Calculated properties

1. MnGa2O4 in Imma: r2SCAN volume 11 Å³/atom
2. Se2 Te1 Zn3 in Imm2, No. 44: HSE06 volume 25 Å³/atom